First-principles data

We ran DFT (LDA) on Mo3Ir in Pm-3n and found that its density of states within about 0.4 eV of the Fermi energy is 1.115 states/eV per atom.
We ran DFT (r2SCAN) on HfTiV6 in P4mm (1 + 1 superlattice) and found that its density of states within about 0.4 eV of the Fermi energy is 1.534 states/eV per atom.
When WB$_{2}$ in R$\bar{3}$m is calculated with DFT (PBEsol), the density of states within about 0.4 eV of the Fermi energy is 0.275 states/eV per atom.
When AlInZrTa in P4mm is calculated with SCAN, the density of states within about 0.4 eV of the Fermi energy is 0.462 states/eV per atom.
We ran DFT (PBEsol) on AlNiCoSi$_{2}$ in P2/c (2:2 superlattice) and found that its density of states within about 0.4 eV of the Fermi energy is 0.228 states/eV per atom.
We ran hybrid DFT (HSE06) on Cu$_{2}$SnIn in P$\bar{6}$m2 (3:3 superlattice) and found that its density of states within about 0.4 eV of the Fermi energy is 0.315 states/eV per atom.
When Zn$_{2}$NiCuGe in P2/m (1:1 superlattice) is calculated with hybrid DFT (HSE06), the density of states within about 0.4 eV of the Fermi energy is 0.213 states/eV per atom.
We ran HISS on Ga$_{2}$ZnIr$_{4}$Fe in P4/mmm and found that its density of states within about 0.4 eV of the Fermi energy is 0.129 states/eV per atom, its spin polarisation in the vicinity of the Fermi level is 18.39 % and its maximum local spin moment is 3.704 μ_B.
When Heusler Co$_{2}$MnSi in Fm$\bar{3}$m is calculated with PBEsol+SOC, the density of states within about 0.4 eV of the Fermi energy is 0.390 states/eV per atom, the maximum local spin moment is 2.934 μ_B and the largest absolute orbital contribution to an atom's magnetic moment is 0.027 μ_B. Experimentally, Co2MnSi (Fm-3m) has an ordered moment of 3.57 μB (Heusler, for Mn).
We ran PBEsol+SOC on AuB2 in P6/mmm and found that its density of states within about 0.4 eV of the Fermi energy is 0.342 states/eV per atom.
We ran DFT (LDA) on GaMn$_{2}$Co$_{4}$Si in P4/mmm (1:1 superlattice) and found that its density of states within about 0.4 eV of the Fermi energy is 0.536 states/eV per atom, its spin polarisation in the vicinity of the Fermi level is 58.65 % and its maximum local spin moment is 2.783 μ_B.
We ran hybrid DFT (HSE06) on W$_{4}$TiHfN$_{2}$ in P2$_{1}$/m (2:2 superlattice) and found that its density of states within about 0.4 eV of the Fermi energy is 0.436 states/eV per atom.
We ran SOGGA on AlGa in Amm2 (3 + 3 superlattice) (remark: doubtful: it relaxed to a cell whose proportions differ from the given one's by over 8%) and found that its density of states within about 0.4 eV of the Fermi energy is 0.376 states/eV per atom.
When CdPd$_{3}$ in P6$_{3}$/mmc is calculated with DFT (PBEsol), the density of states within about 0.4 eV of the Fermi energy is 0.868 states/eV per atom.
We ran HISS on Pt$_{4}$Ti in R$\bar{3}$m and found that its density of states within about 0.4 eV of the Fermi energy is 0.688 states/eV per atom.
When CrInFBrCl in Pmm2 (2:2 superlattice) is calculated with DFT (PBEsol), the density of states within about 0.4 eV of the Fermi energy is 0.166 states/eV per atom, the spin polarisation in the vicinity of the Fermi level is 98.01 % and the maximum local spin moment is 3.437 μ_B.
We ran DFT (r2SCAN) on Ni$_{2}$Pt$_{4}$CoMnFe$_{4}$ in P4mm (1:1 superlattice) and found that its density of states within about 0.4 eV of the Fermi energy is 0.695 states/eV per atom, its spin polarisation in the vicinity of the Fermi level is -58.71 % and its maximum local spin moment is 3.854 μ_B.
We ran DFT (PBEsol) on rock-salt CdO and found that its density of states within about 0.4 eV of the Fermi energy is 0.295 states/eV per atom.
When HgCdSe$_{2}$ in R$\bar{3}$m is calculated with SCAN+rVV10, the density of states within about 0.4 eV of the Fermi energy is 0.383 states/eV per atom.
We ran r2SCAN+D4 on ZnBa$_{2}$ in I4/mmm and found that its density of states within about 0.4 eV of the Fermi energy is 0.931 states/eV per atom.
We ran DFT (PBEsol) on MnCu4ZnInGa in P4mm (2 + 2 superlattice) and found that its density of states within about 0.4 eV of the Fermi energy is 0.364 states/eV per atom, its spin polarisation in the vicinity of the Fermi level is -20.28 % and its maximum local spin moment is 3.454 μ_B.
We ran r2SCAN-L on TaN in P6$_{3}$/mmc and found that its density of states within about 0.4 eV of the Fermi energy is 0.168 states/eV per atom.
When BiHgSr in P6$_{3}$mc is calculated with optB88-vdW, the density of states within about 0.4 eV of the Fermi energy is 0.477 states/eV per atom.
When Sn$_{8}$AuCuNi$_{2}$ in P4/mmm (1:1 superlattice) is calculated with DFT (PBEsol), the density of states within about 0.4 eV of the Fermi energy is 0.425 states/eV per atom.